Simulation summary

* SrIr2Sb2 [P21/m]: DFT-r2SCAN mean atomic volume 22.3 A^3/atom
* Bi6TcO12 [P-1]: DFT-r2SCAN mean atomic volume 15.2 A^3/atom